Simulation summary

Cu2SiSe3 [Cc], (021) surface / r²SCAN+rVV10 (remark: may be polar) / specific surface energy: 0.58 J/m2
AgLiKSbS4(0001) surface [P31, trigonal] / r²SCAN+rVV10 (remark: may be polar) / specific surface energy: 0.53 J/m2
Ta3AgLa12O28(100) surface [P2/m, monoclinic] / r²SCAN (remark: may be polar) / specific surface energy: 1.16 J/m2
MnFeCo2 [Fm-3m], (111) surface / r²SCAN / specific surface energy: 2.79 J/m2
C17H23(0001) surface [P-3, trigonal] / r²SCAN+rVV10 / specific surface energy: 0.04 J/m2
Ga3Ir2La(130) surface [Cmcm, orthorhombic] / r²SCAN / specific surface energy: 1.23 J/m2
LiGaSe2 [Pna21], (110) surface / r²SCAN+rVV10 / specific surface energy: 0.57 J/m2
Al8In10ZnSiP20(-212) surface [P1, triclinic], another cut / r²SCAN+rVV10 / specific surface energy: 1.00 J/m2
Mo3VHfScC6(11-23) surface [P-6c2, hexagonal] / r²SCAN / specific surface energy: 2.55 J/m2
NbPt3 [I4/mmm], (001) surface / r²SCAN / specific surface energy: 2.12 J/m2
calcium metatantalate (CaTa2O6) [Pbcn, orthorhombic], (311) facet / r²SCAN / specific surface energy: 1.08 J/m2
GaBe2CuTe4(102) surface [I-4, tetragonal] / r²SCAN+rVV10 / specific surface energy: 0.55 J/m2